HSE06-D3(BJ)//r2SCAN+rVV10 predicts that the reaction B2H6(g) → BH3* + BH3(g) (dissociative adsorption) at the two atoms of one dimer (bare Ge and bare Ge) on otherwise Cl-terminated Ge(001)-(2×1) (2.56 nm² surface cell) (remark: r2SCAN+rVV10 missed its lab check on barriers; the products lie above the transition state; the saddle covers only part of the step) has an activation energy from the adsorbed state of 0.85 eV, an apparent barrier referenced to separated reactants of 0.26 eV and an energetic span δE, max(Ej − Ei) with state j after state i, desorption included of 1.31 eV.